## BuNH2 adsorbed on Ru(0001), with a quarter layer of O in hcp hollows (2×2), molecular adsorbate, areal density 0.99 nm⁻²
r²SCAN+rVV10 results
d_min(N_ads-Ru_surf): 2.22 Å
closest H···O hydrogen-bonding contact, adsorbate N-H as donor: 2.26 Å
largest change in carbon-nitrogen bond length on adsorption: 0.028 Å
largest adsorption-induced change in C-C bond length: -0.012 Å

## 3C-GaP, phosphorus-site chlorine
r²SCAN with HSE06 band edges results
highest stable charge state: 2 e

## MgPt5As (magnesium platinum arsenide) (space group P4/mmm, #123), after r2SCAN structural relaxation
r²SCAN + SOC results
ballistic-limit conductance per cross-sectional area, current crossing the (001) plane: 0.378 ×10¹⁵ S/m²
ballistic-limit conductance per cross-sectional area, current crossing the (100) plane: 0.423 ×10¹⁵ S/m²
ballistic-limit conductance per cross-sectional area, current crossing the (110) plane: 0.437 ×10¹⁵ S/m²
ballistic-limit conductance per cross-sectional area, current crossing the (101) plane: 0.425 ×10¹⁵ S/m²
ballistic-limit conductance per cross-sectional area, current crossing the (111) plane: 0.435 ×10¹⁵ S/m²

## Cu(111) with 1.1 F per nm² on its terrace, etch step *CuF + *F → CuF2(g) (the Cu is an adatom, and takes F from the terrace), 0.88 nm² cell
rev-vdW-DF2//r²SCAN+rVV10 results
remark: not checked against measurements; a higher saddle may lie on the way; the open-shell product is less sure
overall activation energy with desorption included, taken as the largest climb from any state to a later one: 2.76 eV

## the gas-phase reaction VOCl3 + H2O → VOCl2(OH) + HCl
PBE0-D3(BJ) results
remark: not checked against measurements
ΔrH(298 K): 6.9 kJ mol⁻¹
reaction entropy at 298 K and 1 bar: 1 J/(mol K)

## Ga-doped SiGe (F-43m, 2.2×10²⁰ cm⁻³, 0.926% of Si sites substituted), ordered alloy supercell, periodic charge-neutral doping, pristine r2SCAN lattice constants, SOC not included
r2SCAN results
remark: not checked against measurements
valence band maximum minus Fermi energy for the pristine crystal with an equal number of holes in the rigid-band picture: 0.137 eV
Fermi-level density of states N(E_F) for the same number of holes in rigid host bands: 2.5e+21 per eV per cm³

## gaseous Os(OH)3, name: trihydroxoosmium
PBE0-D3(BJ)//ωB97X-D3(BJ) results
remark: not checked against measurements; a ground state's spin is unsure
adiabatic electron affinity EA_ad: 1.10 eV
anion vertical detachment energy: 1.25 eV

## free-standing BiOCl monolayer with Cl at the O site
dielectric-dependent range-separated hybrid r²SCAN results
equilibrium charge state at midgap: 1 e
most positive stable charge state: 1 e
lowest thermodynamically stable charge state: -1 e

## isolated neutral V–La atom pair, spin-polarized (unrestricted), lowest state found
scalar-relativistic MP2 results
remark: unlike r2SCAN's
net number of unpaired electrons at 1.3 Å: 2
net number of unpaired electrons at 2 Å: 0.00

## a-Al2SiO5, reaction Al-O + H2O → Al-OH + H-O of one molecule with one Al-O bond, one typical site with d(Al–O) = 1.8 Å, CN(attacked Al) = 4 O, CN(leaving O) = 3 Al, ∠Al–O–Al = 123° and 127° to this bond, evaluated in the reactant complex
r²SCAN+rVV10 results
remark: a learned potential made the glass; other bonds change too
separation between the Al under attack and the departing O: 1.77 Å
separation between the Al under attack and the incoming molecule's O: 2.16 Å
interatomic distance between the reacting molecule's O and the migrating H: 1.09 Å
d(O_leaving–H_transferred): 3.27 Å

## HfO2 (hafnium oxide) (space group Pca2_1, #29), hydrogen–magnesium complex (H_i–Mg_Hf), charge-state-specific ground-state geometry
DD-r²SCAN results
remark: not checked against measurements
relaxation volume for q = -1, E_F at the VBM: 1.9 Å^3
relaxation volume for q = -1, E_F at the CBM: 0.1 Å^3
change in formation energy per unit tensile biaxial strain in the (001) plane for charge state -1 with the Fermi level at the valence band maximum: -9 meV/%
dE_f/dε (uniaxial stress ∥ [100], tensile ε > 0, q = -1, E_F = E_VBM): 13 meV/%

## chlorine occupying one nitrogen site in a single layer of β-ZrNCl in vacuum
HSE06 results
remark: depends on the cell's size; the same atoms are lower as another defect; not checked against measurements
formation energy when neutral (from Cl2 gas and N2 gas): 3.78 eV

## 2H-MoS2 (space group P63/mmc), Si on S's site
r²SCAN+rVV10 results
nearest-neighbour Si–Mo distance, charge state 0: 2.46 Å
magnitude of the Si displacement from its lattice site for defect charge 0: 0.19 Å
nearest-neighbour Si–Mo distance, charge state -1: 2.46 Å
magnitude of the Si displacement from its lattice site for defect charge -1: 0.10 Å

## TaN (tantalum nitride) (space group P-6m2, #187), freestanding 1.78-nm-thick (10-10)-oriented thin film, 14-atomic-layer slab, asymmetrically terminated, topmost layer Ta, 300 K, J ∥ [0001]
PBEsol + non-self-consistent spin-orbit coupling on rescaled r²SCAN geometries results
remark: not checked against measurements
ballistic Landauer conductance per width: 7.01 G₀/nm
specific ballistic conductance G_b/A: 0.307 ×10¹⁵ S/m²
ballistic conductance per unit area relative to bulk: 20.6
conductivity normalised by its bulk value at the same constant τ: 16.1

## a-Al2O3 with an OH site density of 7.2 sites/nm², reaction AlMe3 → AlMe2* + Me* (AlMe3 = trimethylaluminium) at a full inhibitor layer of bis(dimethylamino)dimethylsilane (bound by SiMe2(NMe2)2 + H* → SiC4H12N* + C2H7N; 1.8 per nm²), less one molecule per cell,, 1.11 nm² of surface per supercell
r²SCAN+rVV10 results
remark: not checked against measurements; one patch of a glass that a learned potential made; the slab has a lower form
E_TS relative to the separated reactants: -1.48 eV
barrier height measured from the adsorbed state: 0.33 eV
change in transition-state energy on inhibition, inhibited minus uninhibited, most favourable site on each surface: -0.19 eV
adsorbed-product state energy with respect to the isolated reactants: -1.93 eV

## Ir(EtCp)(cod) adsorbed on Ir(111) precovered with 0.6 (EtCp) per nm², 1.61 nm² cell, cod: 1,5-cyclooctadiene
r²SCAN+rVV10//rev-vdW-DF2 results
remark: the same calculation in rev-vdW-DF2 missed its lab check on clean surfaces
E_ad (negative = bound): -1.58 eV

## amorphous oxide of In and Zn in the atomic ratio 1:2, Zn atom (bonded to 4 O; 3.85 Å from the defect) at an O vacancy (charge 0; the missing O was bonded to 1 In and 3 Zn; nearest metals In at 1.3 Å, Zn at 1.7 Å, Zn at 2.4 Å, Zn at 2.6 Å and Zn at 3.5 Å)
HSE06 on r²SCAN geometries results
remark: such values missed their lab check; a learned potential made the glass
⁶⁷Zn quadrupolar coupling constant C_Q: -21.7 MHz

## C (space group Fd-3m, #227), 1/6[11-2](111) slip, glide set, ε_zz = −3% with z normal to the slip plane, energies as enthalpies at the resulting constant σ_zz
r2SCAN results
remark: not checked against measurements
γ_us (normal relaxation only): 6238 mJ/m²
fraction of the full slip at which the generalized stacking fault energy peaks, relaxed only along the normal: 0.5
ideal shear strength (atoms relaxed only normal to the slip plane): 145.92 GPa
GSFE at full slip (normal relaxation only): 548 mJ/m²

## N vacancy in a TaN(001)/monoclinic HfO2(001)/TaN(001) stack, electrode plane in contact with the oxide, interface 1, first shell of 5 Ta, defect coverage 7.5×10¹³ cm⁻²
HSE06 results
remark: one site in one model; not checked against measurements
formation energy at the metal gate Fermi level, chemical potential from N2 molecules: 2.60 eV

## (111)-oriented SrTiO3/BaTiO3 perovskite superlattice, 2 and 2 cation planes in turn, stress-free, space group Cm, pseudocubic axes a ≤ b ≤ c
PBEsol results
remark: the same calculation in r2SCAN+rVV10 missed its lab check; the cell is polar, so this may be a frozen ferroelectric's response; omits the quantum motion that keeps real SrTiO3 non-polar
frequency of the soft mode polarized along a: 92 cm-1
frequency of the soft mode polarized along b: 92 cm-1
soft-mode frequency (E ∥ c): 100 cm-1
ratio of the soft-mode dielectric strength to the ionic permittivity along a: 0.20
soft-mode fraction of the ionic dielectric constant along b: 0.18
soft-mode dielectric strength normalised to the sum over all polar phonons (E ∥ c): 0.15

## stacking fault on (1 1 0) with displacement vector 1/4[1 -1 1] in C11b WSi2
r2SCAN results
maximum interstitial hole radius, hole centre to nearest atom centre: 1.74 Å

## V_O + H near the interface of a-Al2O3 on bixbyite In2O3(001), at a depth of 0.1 Å in amorphous Al2O3 from interface 1
TASK results
remark: one site in one model; shallow levels aren't counted; the passivant doesn't stay bonded at the defect
q_stable (E_F = E_VBM of bixbyite In2O3): 3 e
most stable charge state for E_F at the bixbyite In2O3 CBM: 1 e

## gas-phase reaction CoCp(CO)2 → Co(CO)2 + Cp
PBE0-D3(BJ) results
remark: not checked against measurements
heat of reaction, ΔH, at 298 K: 330.3 kJ mol⁻¹
reaction entropy at 298 K and 1 bar: 190 J/(mol K)

## α-cristobalite SiO2(101) slab bearing 4.9 single silanols (≡Si-OH) per square nanometer of surface, band of the C-H stretch of CH bonded to two C and Hf (5 modes per cell) at the reacting site after the step O-Hf(C5H5)(NMe2)2* → O-HfH(C5H5)(NMe2)* + MeN=CH2 (earlier: HfCp(NMe2)3 binds at O-H and loses NMe2 as HNMe2), computational cell 1.6 nm² in area
r²SCAN+rVV10 results
remark: not checked against measurements; the product may have lower forms
surface-normal component of the infrared intensity per cell: 2.2 km/mol

## gas-phase reaction SiH3Me + HF → SiH2MeF + H2
PBE0-D3(BJ) results
remark: not checked against measurements; the barrier from the reactants' complex may be much higher
enthalpy of activation, ΔH‡, at T = 298 K for a single step, with separated reactants as the zero of enthalpy: 114.6 kJ mol⁻¹
S(TS) − ΣS(separated reactants) at 298 K and 1 bar, one step: -121 J/(mol K)

## an isolated pair of neutral Mn and Kr atoms, lowest electronic state found, relative to the separate atoms
scalar-relativistic ωB97M-V results
remark: not checked against measurements
energy relative to the separated atoms at R = 0.6 Å: 845.7 eV
energy relative to the separated atoms at R = 0.7 Å: 504.6 eV
energy relative to the separated atoms at R = 0.8 Å: 306.5 eV
energy relative to the separated atoms at R = 0.9 Å: 188.7 eV
energy relative to the separated atoms at R = 1 Å: 120.4 eV
energy relative to the separated atoms at R = 1.1 Å: 78.49 eV

## NiSi (nickel silicide) (space group Pnma, #62), randomly distributed Ni_Si substitutional defects, 6.2 defects per 100 lattice sites, i.e. 12% of the Si sublattice
LDA on PBEsol geometries results
remark: many defects may have changed form on relaxing; a cell changed shape, which a film might not allow; not fully relaxed
density of states at the Fermi level: 0.38 states/(eV atom)

## gas-phase dissociation YMeCl2⁺ → YCl2 + CH3⁺
ωB97M-V//ωB97X-D3(BJ) results
remark: not checked against measurements
fragmentation energy at 0 K: 4.07 eV

## first TS of Si-O cleavage (SiO2 cluster model Si(OSiH3)(OH)2-OH, etching species F⁻, aqueous), 3 further explicit waters, etchant at 1 mol/L, associative path; at this point: Si-F forms
B3LYP-D4/C-PCM results
length of the Si–O bond to the leaving group: 1.652 Å
magnitude of the imaginary vibrational frequency: 179 cm-1
forming Si–F bond distance: 2.234 Å
angle of the bond being formed to the leaving-group bond: 85 deg

## AsH3⁺ + TiCl4 + 2e⁻ fragmentation channel of gas-phase TiCl4(AsH3) under electron impact
ωB97M-V//ωB97X-D3(BJ) results
remark: not checked against measurements
thermodynamic threshold (T = 0 K): 9.73 eV

## NiAl (space group Pm-3m), free-standing 0.74 nm thick (111) film, 9 atomic layers, both faces Al-terminated, with 7.1 F atoms/nm² adsorbed in an ordered layer on the top face
PBEsol on rescaled r²SCAN geometries results
remark: not checked against measurements
fluorine adsorption energy ΔE_ads per adatom (referenced to ½ F2, negative if favorable, without zero-point correction): -4.27 eV

## a-InGaZnO (In:Ga:Zn = 1:1:4), O atom (bonded to 1 Ga and 2 Zn; 3.93 Å from the defect) at an O vacancy (charge 0; the missing O was bonded to 4 Zn; nearest metals Zn at 1.7 Å, Zn at 1.9 Å, Zn at 1.9 Å, Zn at 3.0 Å and In at 3.4 Å)
HSE06 on r²SCAN geometries results
remark: such values missed their lab check; a learned potential made the glass
nuclear quadrupole coupling constant C_Q of ¹⁷O: -2.86 MHz